First-principles data

PBEsol run on tetragonal LaAgMo2O8 (space group I-4, No. 82) finished: electron band mass = 1.56 mₑ
r2SCAN run on AlGaV2O8 (space group Cm) (remark: doubtful) finished: electron band mass = 2.27 mₑ
TASK run on KSrP (space group F-43m) finished: electron band mass = 0.86 mₑ
r2SCAN run on chalcopyrite InGaSb2 (remark: doubtful: the gap is so narrow that the bands may be inverted) finished: electron band mass = 0.01 mₑ; vs measured: Ga0.5In0.5Sb (alloy, F-43m): electron mass 0.058 m_e (polycrystal, 5.7e+18 carriers per cm³, 300 K, n-type)
PBEsol run on NaLiMgTe2 (space group P3m1) finished: electron band mass = 0.18 mₑ
SCAN run on hexagonal MgCdSSe (space group P63mc, No. 186) finished: electron band mass = 0.18 mₑ
LDA run on orthorhombic Cd3SSeTe (space group Imm2, No. 44) finished: electron band mass = 0.05 mₑ
r2SCAN run on rhombohedral Ca2BiCl (space group R-3m, No. 166) finished: electron band mass = 0.26 mₑ
rSCAN run on orthorhombic Al4P2AsSb (space group Pmm2, No. 25) finished: electron band mass = 0.28 mₑ
LDA run on rhombohedral Pb5S4Se (space group R3m, No. 160) finished: electron band mass = 0.57 mₑ
HSE06 run on Y2Se3 (space group R-3c) finished: electron band mass = 0.83 mₑ
vdW-DF3-opt1 run on monoclinic Ba2SrPbS4 (space group P2/m, No. 10) (remark: doubtful) finished: electron band mass = 0.47 mₑ
r2SCAN run on tetragonal YNbO4 (space group I41/amd, No. 141) finished: electron band mass = 1.03 mₑ
HSE06 run on AuRhS2 (space group R-3m) finished: electron band mass = 0.36 mₑ
rVV10 run on triclinic Be4Br6ICl (space group P1, No. 1) finished: electron band mass = 0.34 mₑ
WC run on rhombohedral K3AuS2 (space group R-3c, No. 167) finished: electron band mass = 0.51 mₑ
PBEsol run on tetragonal AlHfTaO6 (space group P42nm, No. 102) finished: electron band mass = 0.98 mₑ
PBEsol run on hexagonal KIBr2 (space group P63/mmc, No. 194) finished: electron band mass = 0.70 mₑ
r2SCAN run on monoclinic SrCa5Se6 (space group C2/m, No. 12) (remark: doubtful) finished: electron band mass = 0.40 mₑ
mBJ run on LiInO2 (space group R3m) finished: electron band mass = 0.47 mₑ
rev-vdW-DF2 run on RbCu3TeSe (space group P3m1) finished: electron band mass = 0.39 mₑ
r2SCAN+D3(BJ)-ATM run on Fr2NbSeCl5 (space group I4mm) finished: electron band mass = 2.30 mₑ
AM05 run on orthorhombic RbNa2P (space group Pmmn, No. 59) (remark: doubtful: the gap is so narrow that the bands may be inverted) finished: electron band mass = 0.09 mₑ
r2SCAN+D3(BJ) run on monoclinic Mg2V2IBr7 (space group Cm, No. 8) (remark: not the ground state; doubtful) finished: electron band mass = 2.66 mₑ